Computed values

At the r²SCAN on HSE06 geometries level, a Ge-for-P substitution (Ge_P) in cubic indium monophosphide [No. 216] (charge 0, spin 1/2, about C1 symmetry, nucleus: In with 3 P at 2.56 to 2.58 Å and 1 Ge at 2.58 Å, 2.58 Å from the atom with the most spin) (remark: sensitive to the k-mesh) shows a net unpaired spin inside the atomic Voronoi polyhedron of 0.004 electrons.

According to DFT-HSE06, the Ta–F complex (Ta_Hf–F_O) in ordered Hf0.5Zr0.5O2 [No. 7] (polar orthorhombic phase, Hf and Zr in alternate (001) planes, charge -1, spin 1/2, on the O site with 2 Hf and 2 Zr at a mean 2.19 Å, about C1 symmetry, nucleus: Zr with 7 O at 2.04 to 2.31 Å, 3.17 Å from the atom with the most spin) (remark: hardly checked against measurements for such a metal; this charge is never the stable one; the isotropic part is numerically unsure by about 3 MHz; the isotropic part lacks core polarization) has an isotropic ⁹¹Zr HFCC of 16.4 MHz.

According to RPBE//r²SCAN+rVV10, the etch step (*O)2SiF2 + HF(g) + NH3(g) → (*O)SiF3 + *OH + NH3(g) (HF breaking the Si-O back bond, with NH3 as the proton's relay; once the site has reacted with 1 HF) on amorphous SiO2 with an OH coverage of 4.1 nm⁻² (initial bond lengths at one Si site: Si–F 1.57 and 1.58 Å, Si–O 1.59 and 1.61 Å, cell area 1.45 nm²) (remark: not checked against measurements; a proton is already shared or passed in the adsorbed state; one patch of a glass that a learned potential made; one site of one small amorphous model; the surface is metastable, as it has a lower form) has a combined adsorption energy of the two reactant molecules before reaction (negative = exothermic) of -1.10 eV.

According to DFT-HSE06, interstitial N (N_i) in zinc-blende carborundum (N↑ − N↓ equivalent to 1 μB at q = +2 and 0 μB at q = +1) (remark: the spin is unsure; such barriers missed their lab check, and real ones can be far lower) has a height of the crossing point above the initial-state minimum in the configuration coordinate diagram, electron capture at q = +2 of 0.93 eV, a Marcus activation energy for electron capture by the defect in charge state +2 of 0.81 eV, a classical activation energy for hole capture at charge +1, from the CC diagram of 0.00 eV and an activation barrier for capture of a hole at charge +1, Marcus model of 0.01 eV.